Simulation summary

α-cristobalite SiO2(101) slab with single (Q3) silanols at a coverage of 4.9 nm⁻², surface O atom (bonded to Si, and to Al of the adsorbate; 0.3 Å below the adsorbate-free surface's top heavy atom) beside the adsorbed product of the step O-H* + AlMe2(OiPr) → O-AlMe(OiPr)* + CH4, adsorbate coverage of 0.61 per nm² | r²SCAN ΔSCF on r²SCAN+rVV10 geometries (remark: its lab check passed, but had no case like this; the product may have lower forms) | O 1s XPS binding energy referred to the vacuum level of the surface before adsorption and calibrated to a single measured peak: 536.75 eV | oxygen 1s core-electron binding energy shift (ΔCEBE) from the same level in the substrate: -1.23 eV | initial-state term of ΔE_B(O 1s) relative to the substrate line: -1.13 eV | final-state term of ΔE_B(O 1s) relative to the substrate peak: -0.10 eV
amorphous Al2O3 surface at a coverage of 7.2 OH per nm², surface O atom (bonded to H and Al, and to Al of the adsorbate; 0.1 Å below the adsorbate-free surface's top heavy atom) beside intact adsorbed AlMe2Cl, adsorbate coverage of 0.90 per nm² | PBEsol ΔSCF on r²SCAN+rVV10 geometries (remark: its lab check passed, but had no case like this; one small patch, and a learned potential made the glass; the surface is metastable, as it has a lower form; a bond of the surface opens) | O 1s XPS binding energy referred to the vacuum level of the surface before adsorption and calibrated to a single measured peak: 538.02 eV | oxygen 1s core-electron binding energy shift (ΔCEBE) from the same level in the substrate: 1.98 eV
aminated monoclinic HfO2(001), with 3.8 bridging NH2 and 3.8 bridging OH per nm², surface O atom (bonded to 4 Hf; 2.9 Å below the surface's top heavy atom; one of 8 alike) | r²SCAN ΔSCF on r²SCAN+rVV10 geometries (remark: its lab check passed, but had no case like this; the surface is metastable, as it has a lower form) | vacuum-referenced O 1s core-level binding energy calibrated against one experimental peak: 535.05 eV | oxygen 1s core-electron binding energy shift (ΔCEBE) from the same level in the substrate: 0.34 eV | initial-state term of ΔE_B(O 1s) relative to the substrate line: 0.25 eV | final-state term of ΔE_B(O 1s) relative to the substrate peak: 0.09 eV